{"formula": "low-cristobalite SiO2(101) carrying 4.9 single (Q³) SiOH groups per 100 Å²", "case": "reaction Sn-O-H* + SiCl4 → Sn-O-SiCl3* + HCl (next cycle's ligand exchange; following O-H* + SnCl4 → O-SnCl3* + HCl and then O-SnCl3* + H2O → O-SnCl2(OH)* + HCl and then O-SnCl2(OH)* + H2O → O-SnCl(OH)2* + HCl and then O-SnCl(OH)2* + H2O → O-Sn(OH)3* + HCl; the grafted Sn is bonded to one O and one OH of the surface), lateral cell size 1.63 nm²", "xc": "RPBE//r2SCAN+rVV10", "remark": "not checked against measurements; the starting surface has a lower form", "adsorption energy E_ads of the reactant (negative = exothermic) [eV]": 0.28, "reaction energy from separated reactants to separated products [eV]": -0.09, "ΔE_rxn (separated reactants → separated products, best site found) [eV]": -0.02, "ΔE (separated reactants → adsorbed products, before desorption) [eV]": -0.08, "gaseous product desorption energy [eV]": -0.01}